Simulation summary

* Mo2Si [P-62m]: optB88-vdW average DOS within approximately ±0.2 eV of the Fermi level 0.625 states/eV per atom
* P2Ru2Y [I4/mmm]: DFT-HSE06 average DOS within approximately ±0.2 eV of the Fermi level 0.267 states/eV per atom
* AlC2Hf4Ru [P-6m2]: HSE12s average DOS within approximately ±0.2 eV of the Fermi level 0.440 states/eV per atom
* Al2BGa2Sb5 [R3m]: r²SCAN+rVV10 average DOS within approximately ±0.2 eV of the Fermi level 0.029 states/eV per atom
* PdNiGe [P4/nmm], +0.5% uniaxial strain along [001]: DFT-HSE06 average DOS within approximately ±0.2 eV of the Fermi level 0.133 states/eV per atom, E(ε) − E(0) 0.225 meV/atom, σ (uniaxial, tension positive) 1.063 GPa
* AlGeTi [P-62m], constrained to the ScAlGe lattice: DFT-HSE06 average DOS within approximately ±0.2 eV of the Fermi level 0.304 states/eV per atom, electron spin polarization in an energy window around EF -18.33 %, maximum spin magnetic moment on a single atom 0.732 μ_B
* AlPdRhZn [P4mm], +3% axial strain in the [110] direction: rVV10 average DOS within approximately ±0.2 eV of the Fermi level 0.314 states/eV per atom, ⟨vF⟩ 5.894 10⁵ m/s, E(ε) − E(0) 7.238 meV/atom, σ (uniaxial, tension positive) 5.548 GPa
* C5Si3 [Amm2]: DFT-PBEsol average DOS within approximately ±0.2 eV of the Fermi level 0.130 states/eV per atom
* Y2SiSe [P4/mmm]: DFT (LDA) average DOS within approximately ±0.2 eV of the Fermi level 0.222 states/eV per atom, ⟨vF⟩ 5.531 10⁵ m/s, Voigt–Reuss–Hill shear modulus 50.65 GPa, Hill-averaged Young's modulus 127.1 GPa, C11 141.3 GPa, C12 92.80 GPa
* AgMgSr4 [P4/mmm]: DFT-PBEsol average DOS within approximately ±0.2 eV of the Fermi level 1.013 states/eV per atom, Voigt–Reuss–Hill shear modulus 11.95 GPa, Hill-averaged Young's modulus 29.68 GPa, C11 39.51 GPa, C12 6.89 GPa, C13 12.70 GPa
* η-AuSn4 [Ccce]: DFT (LDA) average DOS within approximately ±0.2 eV of the Fermi level 0.452 states/eV per atom
* LaCoIn5 [P4/mmm]: DFT (LDA) average DOS within approximately ±0.2 eV of the Fermi level 0.369 states/eV per atom
* LaN4Sc3 [P4/mmm]: BLYP average DOS within approximately ±0.2 eV of the Fermi level 0.146 states/eV per atom
* NiAs-type CuSn [P63/mmc]: DFT-PBEsol average DOS within approximately ±0.2 eV of the Fermi level 0.328 states/eV per atom, ⟨vF⟩ 11.56 10⁵ m/s, directionally averaged bare plasma frequency 8.246 eV, intraband plasma energy for polarisation parallel to the basal plane 8.560 eV, c-axis Drude plasma frequency 7.579 eV, direction-averaged resistivity scaling figure of merit (ρ0λ) 8.906 10⁻¹⁶ Ω m²
* GaSiZr4 [I422]: vdW-DF-cx average DOS within approximately ±0.2 eV of the Fermi level 0.765 states/eV per atom
* IrMgRhSc [F-43m]: DFT (LDA) average DOS within approximately ±0.2 eV of the Fermi level 0.415 states/eV per atom, ⟨vF⟩ 7.549 10⁵ m/s
* Ta4Ti2C3 [P3m1]: DFT-r2SCAN average DOS within approximately ±0.2 eV of the Fermi level 0.697 states/eV per atom
* LuS4Sc2 [C2/m]: DFT-HSE06 average DOS within approximately ±0.2 eV of the Fermi level 0.242 states/eV per atom
* Ag2Au2La [I4/mmm]: SOGGA average DOS within approximately ±0.2 eV of the Fermi level 0.410 states/eV per atom
* Al2BaRh3 [P6/mmm]: DFT-r2SCAN average DOS within approximately ±0.2 eV of the Fermi level 0.360 states/eV per atom, directionally averaged bare plasma frequency 5.214 eV, intraband plasma energy for polarisation parallel to the basal plane 3.544 eV, c-axis Drude plasma frequency 7.511 eV, direction-averaged resistivity scaling figure of merit (ρ0λ) 13.67 10⁻¹⁶ Ω m², basal-plane resistivity scaling figure of merit (ρ0λ) 24.29 10⁻¹⁶ Ω m²
* LaPd4Zn [F-43m]: BLYP average DOS within approximately ±0.2 eV of the Fermi level 0.408 states/eV per atom
* Y3Zn [P4/mmm]: DFT-PBEsol average DOS within approximately ±0.2 eV of the Fermi level 1.219 states/eV per atom, ⟨vF⟩ 2.511 10⁵ m/s, Voigt–Reuss–Hill shear modulus 30.47 GPa, Hill-averaged Young's modulus 75.72 GPa, C11 88.32 GPa, C12 26.75 GPa
* CaCu4P2 [R-3m], +1% (0001) biaxial strain, out-of-plane dimension fixed: MS-B86bl average DOS within approximately ±0.2 eV of the Fermi level 0.193 states/eV per atom
* FeSbV [P63/mmc], +3% axial strain in the [1-100] direction: MS-PBEl average DOS within approximately ±0.2 eV of the Fermi level 0.667 states/eV per atom